DFT results

formula & system & theory & Q_Bader(Sn), mean [e] & Q_Bader(Hf), mean [e] & Q_Bader(Zr), mean [e] & Q_Bader(O), mean [e] \\
\hline
polar orthorhombic (Pca21) Hf0.5Zr0.5O2 with Sn on 6.25% of the cation sites & clamped to the polar phase's (111) plane at 0% biaxial strain, in its own lowest orientation, one quasi-random Hf15Zr15Sn2O64 cell & r²SCAN+rVV10 & 2.60 & 2.73 & 2.69 & -1.35 \\